the gas-phase protolysis Rh(EtCp)(CO)2 + HI → RhI(CO)2 + EtCpH, EtCpH: 1-ethylcyclopentadiene by ωB97X-D3(BJ) -> ΔS‡ (298 K, 1 bar, singlet path, vs. separated reactants) -150.5 J/(mol K), zero-point energy correction to the activation enthalpy from separated reactants (singlet pathway) -1.2 kJ mol⁻¹
amorphous-phase ZrO$_2$, reaction Zr-O + NH3 → Zr-NH2 + H-O of one molecule with one Zr-O bond, at one 2.18 Å bond picked for a low product, with the attacked Zr bonded to 6 O, and the leaving O to 4 Zr at angles of 100°, 103° and 106° to the bond by r²SCAN+rVV10 (remark: a learned potential made the glass; other bonds change too; the attacked bond doesn't fully break) -> transition-state ΔZPE with respect to the free molecule and the bare glass -0.01 eV, ΔZPE of reaction (vs. free molecule + bare glass) 0.10 eV
gaseous PFCl2, name: dichlorofluorophosphine by CCSD(T)//ωB97X-D3(BJ) -> vertical ionization energy 10.88 eV
elementary step SiHF$_2$* + * → SiHF* + F* on Ir(111) by RPBE//rev-vdW-DF2 (remark: not checked against measurements) -> ΔE$_r$ (each adsorbed species calculated separately) 1.11 eV
the gas-phase dissociative ionization e⁻ + PH2(NMe2) → PH(NMe2) + H⁺ + 2 e⁻ by ωB97M-V//ωB97X-D3(BJ) (remark: not checked against measurements) -> thermochemical threshold at 0 K 16.59 eV
slab model of the tetragonal HfO$_2$ (100) surface (P42/nmc, free-standing, 8 cation layers), indexed on a 3.6 × 3.6 × 5.2 Å cell, with 3 × (O added as a peroxide) on each face per 37 Å² cell by r²SCAN+rVV10 (remark: not checked against measurements; it may have no barrier to the lower form; only metastable) -> Δd_7,8/d$_{bulk}$ (cation layers counted from the higher-vacuum-level face) -3.4 %
bare rutile SnO2(110), ordered monolayer of the thiol C4H10S (R-SH → RS* + H*, R = butyl, H* on a surface anion) by BEEF-vdW on rev-vdW-DF2 geometries (remark: not checked against measurements; sensitive to the slab's thickness; a small difference, which magnifies errors) -> reaction energy per additional molecule as coverage goes from 2.33 to 3.11 nm⁻² (negative if favourable) -1.3 eV
amorphous In-Ga-Zn-O (In:Ga:Zn = 5:1:3), O atom (bonded to 3 In at 2.02 to 2.10 Å), defect-free, quenched sample 2 by DFT-r2SCAN (remark: such values missed their lab check; a learned potential made the glass) -> ¹⁷O quadrupolar coupling constant C_Q 5.13 MHz, quadrupole asymmetry parameter η 0.53
second transition state in the aqueous oxidation of the Si-Si bond of Si(SiH3)2(OH)-SiH3 (a cluster model of silicon) by peracetic acid, 3 further explicit waters, etchant at 1 mol/L, multistep oxidation; at this point: Si-O forms, Si-Si breaks and O-O breaks by ωB97M-V/SMD//B3LYP-D4 -> Wiberg bond index of the Si–Si bond to the leaving group 0.79, IAO atomic charge at the Si centre 0.74 e, charge of the departing Si atom in the intrinsic atomic orbital basis 0.32 e
bare RuAl (110) substrate, Ru atom (bonded to 7 C, and to 2 Al and 2 Ru of the surface) of intact adsorbed Ru(EtCp)2, coverage 1.00 per nm² by r²SCAN ΔSCF on r²SCAN+rVV10 geometries (remark: its lab check passed, but had no case like this; partly dissociated, with a bond stretched by over 18%; at best metastable, as a reacted form is lower; less sure for a transition metal in a compound) -> ΔE$_B$(Ru 3d5/2) relative to the substrate line 1.01 eV, ΔBE_initial(Ru 3d5/2) vs. substrate peak 1.03 eV, final-state contribution to the Ru 3d5/2 core-level shift relative to the substrate peak -0.02 eV
gaseous IrF5 by r²SCAN-D4//PBE0-D3(BJ) -> energy of the quintet relative to the triplet 2.6 kJ/mol, broken-symmetry (BS) singlet energy referenced to the triplet 23.0 kJ mol⁻¹
F loss from PtF$_3$⁺ to give PtF$_2$⁺ in the gas phase by ωB97M-V//ωB97X-D3(BJ) (remark: not checked against measurements; a ground state's spin is unsure) -> 0 K dissociation energy 1.90 eV